Si(CH<sub>3</sub>)<sub>3</sub>-OSiH<sub>3</sub> + H2O reaction (aqueous, HF-assisted, Si-O cleavage, low-k OSG cluster model), extra explicit H2O: 3, etchant: 1 mol/L, pathway: direct, no adduct by ωB97M-V/SMD//B3LYP-D4 (remark: this method missed its lab check) → electronic energy of the reactant complex relative to the separated reactants -28.4 kJ/mol, electronic energy of the transition state relative to the separated reactants (Si-O forms, Si-O breaks and 5 H transfers) 47.0 kJ/mol, electronic energy of the product complex relative to the separated reactants -17.0 kJ/mol
fluorite-type LaH<sub>2</sub>, r2SCAN lattice parameters and atomic positions by r2SCAN + Boltzmann transport with a constant relaxation time (remark: this method missed its lab check on Hall coefficients for a constant mean free path) → ordinary weak-field Hall coefficient at 295 K (negative if electron-like) -0.916 ×10⁻¹⁰ m³/C